GaN in P63mc, recoiling N atom, wurtzite structure, bonded to 4 Ga, 192-atom cell at 0 K, kicked about 3° off [000-1], 3° from pointing at a bonded neighbour, on a line that passes 0.1 Å from the Ga atom 1.9 Å ahead, one trajectory after a recoil of 74 eV / r2SCAN molecular dynamics / number of vacant Ga sites left 0.00 / number of vacant N sites left 1 / number of atoms left out of place (interstitial, shifted or on another element's site) 2 / number of atoms that took a like atom's site 0.00 / final distance of the struck atom from its site 5.8 Å